{"compound": "ordered Hf0.25Ti0.75Si", "space_group": "Pmc21, orthorhombic", "method": "mBEEF", "remark": "doubtful: it includes the strain energy of another functional's geometry", "formation energy [eV per atom]": -0.71}
{"compound": "CaPt2Ga2", "space_group": "I4/mmm, tetragonal", "method": "GGA-PBEsol", "formation energy [eV per atom]": -0.81}
{"compound": "Mg2YPd4Al", "space_group": "R-3m, rhombohedral", "method": "r²SCAN+D3(BJ)", "remark": "doubtful: it includes the strain energy of another functional's geometry", "formation energy [eV per atom]": -0.81}
{"compound": "Ca3Hg2AsP3", "space_group": "Cm, monoclinic", "method": "HSE06 hybrid DFT", "formation energy [eV per atom]": -0.75}
{"compound": "Ir2Pt", "space_group": "I4/mmm", "method": "PET-MAD-S 1.6 (machine-learned potential)", "formation energy [eV per atom]": 0.05}
{"compound": "TaNbO5", "space_group": "P4/nmm, tetragonal", "method": "r2SCAN meta-GGA", "remark": "doubtful: two programs disagree under PBEsol", "formation energy [eV per atom]": -2.98}
{"compound": "RuRhPtAl3", "space_group": "Amm2, orthorhombic", "method": "mBEEF", "remark": "doubtful: it includes the strain energy of another functional's geometry", "formation energy [eV per atom]": -1.18}
{"compound": "PbRuO3", "space_group": "P21/m, monoclinic", "method": "DFT-LDA", "remark": "doubtful: it includes the strain energy of another functional's geometry", "formation energy [eV per atom]": -1.27}
{"compound": "Ni8Cu3", "space_group": "C2/m, monoclinic", "method": "r2SCAN meta-GGA", "remark": "doubtful: it includes the strain energy of another functional's geometry", "formation energy [eV per atom]": 0.05}
{"compound": "Ta4N5", "space_group": "I4/m, tetragonal", "method": "GGA-PBEsol", "formation energy [eV per atom]": -1.26}
{"compound": "Ti10Sn7", "space_group": "P-31m, trigonal", "method": "DFT-LDA", "remark": "doubtful: it includes the strain energy of another functional's geometry", "formation energy [eV per atom]": -0.41}
{"compound": "In2Ga3AlP4Sb2", "space_group": "Cm, monoclinic", "method": "GGA-PBEsol", "formation energy [eV per atom]": -0.19}
{"compound": "Sn8C4AsPSe2", "space_group": "Imm2, orthorhombic", "method": "GGA-PBEsol", "formation energy [eV per atom]": 0.56}
{"compound": "TaSi6C7", "space_group": "R3m", "method": "rSCAN", "remark": "doubtful: it includes the strain energy of another functional's geometry", "formation energy [eV per atom]": -0.23}
{"compound": "Na6MgSn2", "space_group": "C2/m, monoclinic", "method": "DFT-LDA", "remark": "doubtful: it includes the strain energy of another functional's geometry", "formation energy [eV per atom]": -0.15}
{"compound": "Sr2Pd2Ga", "space_group": "Immm, orthorhombic", "method": "HSE06 hybrid DFT", "remark": "doubtful: it includes the strain energy of another functional's geometry", "formation energy [eV per atom]": -0.75}
{"compound": "AlTa2W5", "space_group": "Pm, monoclinic", "method": "MS1", "remark": "doubtful: it includes the strain energy of another functional's geometry", "formation energy [eV per atom]": 0.00}
{"compound": "Ni4InSn6", "space_group": "I-42m, tetragonal", "method": "optB86b-vdW", "remark": "doubtful: it includes the strain energy of another functional's geometry", "formation energy [eV per atom]": -0.15}
{"compound": "SrGe2", "space_group": "R-3m, rhombohedral", "method": "PET-OMAD-S (machine-learned potential)", "formation energy [eV per atom]": -0.53}
{"compound": "Ba6Mg5Ag", "space_group": "Cmmm, orthorhombic", "method": "AM05", "remark": "doubtful: it includes the strain energy of another functional's geometry", "formation energy [eV per atom]": -0.10}
{"compound": "La3P2S", "space_group": "P-3m1, trigonal", "method": "r²SCAN+SOC", "formation energy [eV per atom]": -2.09}
{"compound": "Ba2NH", "space_group": "P-3m1, trigonal", "method": "MS1", "formation energy [eV per atom]": -0.62}
{"compound": "Sc2Te3", "space_group": "R-3c, rhombohedral", "method": "AM05", "remark": "doubtful: it includes the strain energy of another functional's geometry", "formation energy [eV per atom]": -1.20}
{"compound": "Sc5HfN6", "space_group": "C2/m, monoclinic", "method": "r²SCAN+SOC", "remark": "doubtful: it includes the strain energy of another functional's geometry", "formation energy [eV per atom]": -2.21}